reaction Mo((CH3)3CN)(N(CH3)2)2* → Mo((CH3)3CN)(N(CH3)2)* + N(CH3)2* on Si-terminated Mo5Si3(110)
functional: optB88-vdW//rev-vdW-DF2
remark: this method puts whole depositions too far uphill; a ligand is bound by another atom than usual
reaction energy (each species adsorbed separately): -1.26 eV

cyclo[CCH2CHCHCHCH2CH2CH]* → cyclo[CCHCH2CH2CHCHCHCH]* + H* on Al/Cu-terminated θ-CuAl2(101)
functional: rev-vdW-DF2
remark: not checked against measurements
reaction energy (each species adsorbed separately): 0.24 eV

elementary step CC(O)O* + * → CO2* + C* on Rh(100)
functional: r²SCAN+rVV10//rev-vdW-DF2
remark: not checked against measurements
reaction energy (each species adsorbed separately): -1.19 eV

step in which adsorbed CH3NC(CH3)O and adsorbed O react to give adsorbed CH3C(O)NCH2 and adsorbed OH on Cu(111)
functional: r²SCAN+rVV10//rev-vdW-DF2
remark: not checked against measurements
reaction energy (each species adsorbed separately): 0.08 eV

formation of CHCHCHCC* and CH* from CHCHCHCCCH* on (10-11)-oriented hexagonal MoSi2 with a terminating Si layer
functional: RPBE//rev-vdW-DF2
remark: not checked against measurements
reaction energy (each species adsorbed separately): 0.00 eV

amorphous As2Se3, reaction Se-Se + H2 → Se-H + H-Se of one molecule with one Se-Se bond, at one 2.36 Å bond picked as typical, with the attacked Se bonded to 1 Se and 1 As, and the leaving Se to 1 Se and 1 As at an angle of 108° to the bond
functional: PBE0-D3(BJ) on r²SCAN+rVV10 geometries
remark: the same calculation in r2SCAN+rVV10 missed its lab check on reaction energies; a learned potential made the glass
reaction energy (from the free gas and the empty glass, negative if favourable): -0.04 eV

otherwise H-covered 3C-SiC(001)-2×1, reaction AlCl3(g) → AlCl2* + Cl* (dissociative adsorption) at the two atoms of one dimer (bare Si and bare Si), 1.52 nm² cell
functional: r²SCAN+rVV10
remark: not checked against measurements
reaction energy (from the separated reactants to the product): -2.90 eV

reaction AlH(Me-amd)* → Al(Me-amd)* + H* on Al-terminated Ni2Al3(10-11), Me-amd: N,N'-dimethylacetamidinate
functional: optB88-vdW//rev-vdW-DF2
remark: this method puts whole depositions too far uphill
reaction energy (each species adsorbed separately): 0.20 eV

dissociation of I from adsorbed SiIOC(CH3)(CHC(CH3)(O)), leaving SiOC(CH3)(CHC(CH3)(O))* with I* also adsorbed, on the Co/Si-terminated (110) facet of CoSi2
functional: r²SCAN+rVV10//rev-vdW-DF2
remark: not checked against measurements
reaction energy (each species adsorbed separately): 0.01 eV

Mo(NH)I* → MoI* + NH* on the Mo/N-terminated β-Mo2N(001) surface
functional: optB88-vdW//rev-vdW-DF2
remark: this method puts whole depositions too far uphill; the program warned about an electronic state
reaction energy (each species adsorbed separately): 0.49 eV

*CH3CH(CH3)NCHCH3 → *CH3CH(CH3)NCCH3 + *H on NiAl(100) (Al-terminated)
functional: optB88-vdW//rev-vdW-DF2
remark: not checked against measurements
reaction energy (each species adsorbed separately): -0.19 eV

H2O* → OH* + H* on Ir(111) with 2.5 Me-amd per nm², 1.61 nm² cell, Me-amd: N,N'-dimethylacetamidinate
functional: rev-vdW-DF2
remark: not checked against measurements
reaction energy (each species adsorbed separately): 0.25 eV

CH3CH(CH3)O* dissociation to CH3CHCH3* + O* on the Ti5Si3(0001) surface exposing both Si and Ti
functional: RPBE//rev-vdW-DF2
remark: not checked against measurements; the program warned about an electronic state; an adsorbed atom has sunk below the surface
reaction energy (each species adsorbed separately): -1.71 eV

elementary step Al(Me-AMD)Cl* → Al(Me-AMD)* + Cl* over the Al–Ru-terminated (110) surface of RuAl, Me-amd: N,N'-dimethylacetamidinate
functional: r²SCAN+rVV10//rev-vdW-DF2
remark: this method puts whole depositions too far uphill; the slab's lower magnetic state isn't used
reaction energy (each species adsorbed separately): 0.11 eV

a-Ta3N5, reaction Ta-N + HBr → Ta-Br + H-N of one molecule with one Ta-N bond, at one 2.04 Å bond picked as typical, with the attacked Ta bonded to 5 N, and the leaving N to 4 Ta at angles of 97°, 98° and 140° to the bond
functional: r²SCAN on r²SCAN+rVV10 geometries
remark: the same calculation in r2SCAN+rVV10 missed its lab check on reaction energies; a learned potential made the glass; other bonds change too; the search is unsure in glasses with a metal; the molecule splits at another bond first; the attacked bond doesn't fully break
reaction energy (from the free gas and the empty glass, negative if favourable): 2.87 eV

the reaction Al(CH3)Cl2* → Al(CH3)Cl* + Cl* on Al-terminated D023-ZrAl3(110)
functional: r²SCAN+rVV10//rev-vdW-DF2
remark: this method puts whole depositions too far uphill
reaction energy (each species adsorbed separately): 0.01 eV